Computed values

| Crystal | Symmetry | Theory | Shear modulus [GPa] | Young's modulus [GPa] |
|---|---|---|---|---|
| CaFe₂Si₂ | I4/mmm | r2SCAN | 67 | 162 |